{"compound": "hexagonal GST147", "system": "Ge-site Pt, on 1 of 4 sublattice sites", "expt.": "GeSb4Te7 (amorphous): optical gap 0.5 eV (film, optical transmission)", "method": "HSE06", "theoretical largest energy gap near the Fermi level [eV]": 0.207, "theoretical ε(lowest unoccupied) − ε(highest occupied) [eV]": 0.000}
{"compound": "KNaTl2Cl8", "space_group": "I-4", "method": "r2SCAN", "remark": "doubtful", "orientationally averaged effective hole mass (harmonic average) [m_0]": 2.816}